First-principles data

## hexagonal lanthanum(III) oxide (P3̄m1, No. 164), substitutional Cr impurity at the La site, chemical potentials referenced to the elemental phases
HSE06 hybrid DFT results
remark: a hybrid suits this metal reservoir poorly; not checked against measurements
formation energy with Fermi level at valence band top (charge +3): -0.38 eV

## ordered Ga₀.₇₅Al₀.₂₅P (P4̄3m, No. 215), substitutional Bi impurity at the P site, ordered alloy, at the chemical-potential limit that minimizes the defect formation energy, μ_Bi = -0.05 eV and μ_P = -1.05 eV referenced to the elements
r2SCAN with HSE06 band edges results
remark: the defect may not keep this charge in a larger cell; not checked against measurements
formation energy with Fermi level at valence band top (charge +2): 1.68 eV
formation energy with Fermi level at valence band top (charge +1): 1.29 eV

## tausonite (strontium titanium oxide), substitutional Ir impurity at the Sr site, chemical potentials referenced to the elemental phases
HSE06 hybrid DFT results
remark: a hybrid suits this metal reservoir poorly; not checked against measurements
formation energy with Fermi level at valence band top (charge -1): 10.65 eV

## stibnite Sb2S3 (Pnma), interstitial Ta, in the growth that favours it most, with chemical potentials relative to the elements of -2.56 eV for Ta
r2SCAN+rVV10 with HSE06 band edges results
remark: a lower state may be missing; not checked against measurements
formation energy with Fermi level at valence band top (charge +4): -1.46 eV
formation energy with Fermi level at valence band top (charge +3): -0.52 eV
formation energy with Fermi level at valence band top (charge +2): 0.69 eV
formation energy with Fermi level at valence band top (charge +1): 1.68 eV
formation energy with Fermi level at valence band top (charge 0): 3.04 eV
formation energy with Fermi level at valence band top (charge -1): 4.30 eV

## BiSbTe₃ (P2/m, No. 10), substitutional Li impurity at the Bi site, ordered alloy, at the chemical-potential limit that minimizes the defect formation energy, μ_Li = -1.77 eV and μ_Bi = -0.67 eV referenced to the elements
r2SCAN+rVV10 with HSE06 band edges + a hydrogenic model with r2SCAN's band mass results
remark: an unsure finite-size correction; not checked against measurements
formation energy with Fermi level at valence band top (charge 0): 0.56 eV
formation energy with Fermi level at valence band top (charge -1): 0.56 eV

## orthorhombic lead zirconium oxide, substitutional Sr impurity at the Zr site, at the chemical-potential limit giving the lowest formation energy, Δμ(Sr) = -5.67 eV, Δμ(Zr) = -9.04 eV (elemental references)
r2SCAN with HSE06 band edges results
remark: not checked against measurements
formation energy with Fermi level at valence band top (charge 0): 2.93 eV
formation energy with Fermi level at valence band top (charge -2): 4.54 eV
formation energy with Fermi level in mid gap: 0.68 eV

## 2H-molybdenum(IV) selenide (P6₃/mmc, No. 194), substitutional Be impurity at the Mo site, at the chemical-potential limit giving the lowest formation energy, Δμ(Be) = -1.88 eV, Δμ(Mo) = -2.27 eV (elemental references)
r2SCAN+rVV10 with HSE06 band edges results
remark: the defect may not keep this charge in a larger cell; not checked against measurements
formation energy with Fermi level at valence band top (charge +2): 4.35 eV

## 2H-MoTe2 (P63/mmc), Sc on Mo's site, in the growth that favours it most, with chemical potentials relative to the elements of -3.61 eV for Sc and -0.92 eV for Mo
r2SCAN+rVV10 with HSE06 band edges results
remark: not checked against measurements
formation energy with Fermi level at valence band top (charge 0): 1.87 eV
formation energy with Fermi level at valence band top (charge -1): 2.37 eV
formation energy with Fermi level at valence band top (charge -2): 3.19 eV
formation energy with Fermi level at valence band top (charge -3): 4.30 eV
formation energy with Fermi level in mid gap: 1.77 eV

## YAl3N4 (Cm), Pd on Y's site, an ordered alloy, in the growth that favours it most, with chemical potentials relative to the elements of -0.22 eV for Pd and -2.89 eV for Y
r2SCAN with HSE06 band edges results
remark: the host itself is unstable; the chemical potentials are unsure; an unsure finite-size correction; not checked against measurements
formation energy with Fermi level at valence band top (charge +3): 0.61 eV
formation energy with Fermi level at valence band top (charge -3): 11.54 eV

## cristobalite-like germanium(IV) selenide (I4̄2d, No. 122), substitutional F impurity at the Se site, at the chemical-potential limit giving the lowest formation energy, Δμ(F) = -3.32 eV, Δμ(Se) = -0.42 eV (elemental references)
r2SCAN+rVV10 with HSE06 band edges results
remark: not checked against measurements
formation energy with Fermi level at valence band top (charge -2): 4.68 eV

## ordered AlSb₀.₇₅As₀.₂₅ (P4̄3m, No. 215), substitutional Gd impurity at the Al site, ordered alloy, at the chemical-potential limit that minimizes the defect formation energy, μ_Gd = -2.43 eV and μ_Al = 0 eV referenced to the elements
r2SCAN+rVV10 with HSE06 band edges results
remark: not converged with the cell's size; the guest's 4f shell is frozen; not checked against measurements
formation energy with Fermi level at valence band top (charge +1): 2.38 eV

## ferroelectric LiNbO3 (R3c), Cd on Nb's site, in the growth that favours it most, with chemical potentials relative to the elements of -1.44 eV for Cd and -7.72 eV for Nb
r2SCAN with HSE06 band edges + a polaron self-interaction correction results
remark: not checked against measurements
formation energy with Fermi level at valence band top (charge -2): 8.33 eV

## ordered ZnSe₀.₂₅S₀.₇₅ (P4̄3m, No. 215), interstitial H atom, atomically ordered alloy, growth limit most favourable to defect formation, hydrogen chemical potential of -0.71 eV measured from the element
r2SCAN with HSE06 band edges results
remark: a lower state may be missing; not checked against measurements
formation energy with Fermi level at valence band top (charge +1): 0.44 eV
formation energy with Fermi level at valence band top (charge -1): 4.21 eV
formation energy with Fermi level in mid gap: 1.95 eV

## rutile magnesium difluoride (P4₂/mnm, No. 136), substitutional C impurity at the Mg site, chemical potentials referenced to the elemental phases
HSE06 hybrid DFT results
remark: not checked against measurements
formation energy with Fermi level at valence band top (charge -2): 25.82 eV

## B-niobia, substitutional K impurity at the Nb site, chemical potentials referenced to the elemental phases
HSE06 hybrid DFT results
remark: a hybrid suits this metal reservoir poorly; not checked against measurements
formation energy with Fermi level at valence band top (charge -2): 13.97 eV
formation energy with Fermi level at valence band top (charge -4): 18.29 eV

## zinc-blende ZnS (F4̄3m, No. 216), substitutional Be impurity at the Zn site, at the chemical-potential limit giving the lowest formation energy, Δμ(Be) = -0.47 eV, Δμ(Zn) = 0 eV (elemental references)
r2SCAN with HSE06 band edges results
remark: not checked against measurements
formation energy with Fermi level at valence band top (charge +2): 1.08 eV
formation energy with Fermi level at valence band top (charge 0): 0.21 eV
formation energy with Fermi level in mid gap: 0.21 eV

## CaF2 (Fm-3m), interstitial Pd, with the pure elements as reservoirs
HSE06 hybrid DFT results
remark: a lower state may be missing; a hybrid suits this metal reservoir poorly; not checked against measurements
formation energy with Fermi level at valence band top (charge -2): 20.31 eV

## ordered Mg₀.₁₂₅Zn₀.₈₇₅Se (F4̄3m, No. 216), substitutional P impurity at the Se site, site 16e of an ordered alloy, neighbours 3×Zn and 1×Mg, ⟨d⟩ = 2.47 Å, most favourable growth regime, elemental-referenced chemical potentials of -0.4 eV (P) and -1.5 eV (Se)
r2SCAN with HSE06 band edges + a polaron self-interaction correction results
remark: not checked against measurements
formation energy with Fermi level at valence band top (charge 0): 1.19 eV

## Mg3CdTe4 (P-43m), Be on Cd's site, an ordered alloy, in the growth that favours it most, with chemical potentials relative to the elements of 0 eV for Be and -0.11 eV for Cd
r2SCAN+rVV10 with HSE06 band edges results
remark: not checked against measurements
formation energy with Fermi level at valence band top (charge +2): 0.82 eV
formation energy with Fermi level at valence band top (charge 0): 0.38 eV
formation energy with Fermi level in mid gap: 0.38 eV

## ordered GeSe₀.₇₅S₀.₂₅ (P1̄, No. 2), substitutional Nb impurity at the Ge site, ordered alloy, 2i site with mixed 1 S / 2 Se coordination, mean neighbour distance 2.53 Å, growth regime giving the lowest formation energy, Nb and Ge chemical potentials of -2.6 and 0 eV referenced to the elemental phases
r2SCAN+rVV10 with HSE06 band edges results
remark: not checked against measurements
formation energy with Fermi level at valence band top (charge +2): 1.85 eV
formation energy with Fermi level at valence band top (charge +1): 1.94 eV
formation energy with Fermi level at valence band top (charge 0): 2.49 eV
formation energy with Fermi level at valence band top (charge -1): 3.62 eV
formation energy with Fermi level at valence band top (charge -2): 4.97 eV
formation energy with Fermi level in mid gap: 2.49 eV

## ordered In₀.₅Al₀.₅P (P4̄m2, No. 115), substitutional Cu impurity at the Al site, at the chemical-potential limit giving the lowest formation energy, Δμ(Cu) = -0.08 eV, Δμ(Al) = -1.28 eV (elemental references)
r2SCAN with HSE06 band edges results
remark: the defect may not keep this charge in a larger cell; not checked against measurements
formation energy with Fermi level at valence band top (charge +2): 2.58 eV

## orthorhombic antimony(III) selenide, substitutional Al impurity at the Sb site, at the 4c position, 5 × Se at ⟨d⟩ = 2.84 Å, under the growth limit most favourable to the dopant (Δμ_Al = -2.1 eV, Δμ_Sb = -0.35 eV, zero = pure element)
r2SCAN+rVV10 with HSE06 band edges results
remark: not checked against measurements
formation energy with Fermi level at valence band top (charge 0): 0.56 eV
formation energy with Fermi level in mid gap: 0.56 eV

## luzonite Ga₀.₇₅Al₀.₂₅As, substitutional Si impurity at the Ga site, ordered alloy, at the chemical-potential limit that minimizes the defect formation energy, μ_Si = -0.16 eV and μ_Ga = -0.82 eV referenced to the elements
r2SCAN with HSE06 band edges results
remark: not checked against measurements
formation energy with Fermi level at valence band top (charge +1): -0.45 eV
formation energy with Fermi level at valence band top (charge -1): 3.35 eV
formation energy with Fermi level in mid gap: 0.39 eV

## ordered Ga₀.₂₅Al₀.₇₅P (P4̄3m, No. 215), substitutional Y impurity at the Ga site, ordered alloy, at the chemical-potential limit that minimizes the defect formation energy, μ_Y = -2.7 eV and μ_Ga = 0 eV referenced to the elements
r2SCAN with HSE06 band edges results
remark: not converged with the cell's size; not checked against measurements
formation energy with Fermi level at valence band top (charge 0): 2.22 eV
formation energy with Fermi level in mid gap: 2.22 eV